scalar-relativistic CCSD(T) gives an isolated pair of neutral Se and La atoms (lowest electronic state found, classical scattering by the repulsive part of the potential, by centre-of-mass energy) (remark: not checked against measurements; less sure, as one determinant describes the pair poorly) a momentum-transfer cross section (at 100 eV) of 5.43 Å², a momentum-transfer cross section (at 300 eV) of 3.34 Å², a momentum-transfer cross section (at 1000 eV) of 1.80 Å² and a momentum-transfer cross section (at 3000 eV) of 0.945 Å².
scalar-relativistic PBE0 predicts that a pair of neutral Cu atoms in vacuum (lowest electronic state obtained, classical binary collision, repulsive part of the potential only, energy in the centre-of-mass frame) (remark: not checked against measurements) has a momentum-transfer cross section (at 100 eV) of 3.47 Å², a momentum-transfer cross section (at 300 eV) of 2.17 Å², a momentum-transfer cross section (at 1000 eV) of 1.14 Å² and a momentum-transfer cross section (at 3000 eV) of 0.589 Å².
scalar-relativistic MP2 predicts that a two-atom system of uncharged H and Ta in free space (lowest electronic state obtained, classical binary collision, repulsive part of the potential only, energy in the centre-of-mass frame) (remark: not checked against measurements) has a momentum-transfer cross section (at 100 eV) of 1.17 Å², a momentum-transfer cross section (at 300 eV) of 0.573 Å², a momentum-transfer cross section (at 1000 eV) of 0.223 Å² and a momentum-transfer cross section (at 3000 eV) of 0.0826 Å².
scalar-relativistic CCSD(T) gives an isolated pair of neutral As and Pt atoms (lowest electronic state found, classical scattering by the repulsive part of the potential, by centre-of-mass energy) (remark: not checked against measurements) a momentum-transfer cross section (at 100 eV) of 4.73 Å², a momentum-transfer cross section (at 300 eV) of 3.13 Å², a momentum-transfer cross section (at 1000 eV) of 1.77 Å² and a momentum-transfer cross section (at 3000 eV) of 0.984 Å².